the second transition state in the aqueous cleavage of the Ti-O bond of Ti(OH)3-OSi(OH)3 (a cluster model of a silicate of Ti) by HF with H3O⁺, 3 further explicit waters, etchant at 1 mol/L, its parts already together, a path on which the metal first binds the new group; at this point: H transfer by B3LYP-D4/C-PCM → Ti(central)–O(leaving) bond length 2.016 Å, unsigned wavenumber of the imaginary mode 559 cm-1
the second transition state in the aqueous cleavage of the Ti-O bond of Ti(OH)3-OSi(OH)3 (a cluster model of a silicate of Ti) by HCl, 3 further explicit waters, etchant at 1 mol/L, its parts already together, a path on which the metal first binds the new group; at this point: H transfer by B3LYP-D4/C-PCM → Ti(central)–O(leaving) bond length 2.034 Å, unsigned wavenumber of the imaginary mode 409 cm-1